First-principles data

Crystal; Case; Method; Remark; C 1s core ionization energy (relative to the vacuum level of the surface with no adsorbate, calibrated using one experimental peak) [eV]
low-cristobalite SiO2 (101) facet terminated by single silanols at 4.9/nm²; "C atom (in C13H17O4Zr; bonded to 3 H and O) of the adsorbed product of the step O-Zr(MeCp)2(OMe)* + O3 → O-Zr(MeCp)(OMe)(MeCpO3)* (earlier: Zr(MeCp)2Me(OMe) binds at O-H and loses Me as CH4), at a coverage of 0.61/nm²"; HSE06 ΔSCF on r²SCAN+rVV10 geometries; "its lab check passed, but had no case like this; the product may have lower forms"; 292.39